Ba2Ge2Se5 in No. 62 was studied in r²SCAN+rVV10, where its E(VB) − E(VB−1) equals 0.00 eV.
Sc2RhPtGa4 in No. 38 was studied in r²SCAN, where its mean Sc Bader volume equals 11.4 Å3, its mean Rh Bader volume equals 21.5 Å3, its mean Pt Bader volume equals 24.1 Å3 and its mean Ga Bader volume equals 16.3 Å3.
Within r²SCAN, Ta2Ni3Ga in No. 194 is found to have a real part of the dielectric constant at a wavelength of 633 nm of 1.0 and an imaginary dielectric function ε_2(633 nm) of 24.
CsRb2Sn2F7 in No. 12 was studied in r²SCAN, where its bandgap (r2SCAN, SOC not included) equals 3.61 eV.